{"formula": "clean Cu(100)", "case": "surface Cu atom (bonded to 8 Cu, and to 2 C and Co of the adsorbate; 0.1 Å above the adsorbate-free surface's top heavy atom) beside the adsorbed product of the step CoCp(CO)2 → Co(C5H5)(CO)* + CO*, coverage 0.99 per nm²", "xc": "r2SCAN ΔSCF on r2SCAN+rVV10 geometries", "remark": "its lab check passed, but had no case like this; the product may have lower forms", "binding energy of the Cu 2p3/2 photoemission line (zero at the Fermi level, calibrated using one measured line) [eV]": 932.74, "ΔBE(Cu 2p3/2) vs. the substrate peak [eV]": -0.07, "initial-state contribution to the substrate-referenced copper 2p3/2 binding-energy shift [eV]": -0.11, "Cu 2p3/2 XPS shift due to final-state effects, measured from the substrate's own peak [eV]": 0.04}